Simulation summary

1. Rb3AgNa2Li2Te4 (space group Fmm2): DFT (PBEsol) computed direct band gap 0.878 eV
2. CdBe2HgSe4 (space group I-42m): mTASK computed direct band gap 2.378 eV
3. CaTiN2 (space group I-42d): DFT (LDA) computed direct band gap 2.542 eV
4. hexagonal GeSb4Te7 (space group P-3m1), [0001]–[1-100] shear strain: +3%: hybrid DFT (HSE06) computed direct band gap 0.544 eV